- SnSc2Mg [P4/mmm], neutral magnesium vacancy (V_Mg), supercell size: 32 atoms: HSE mean density of states in a window of roughly ±0.4 eV centred on EF 0.768 states/eV per atom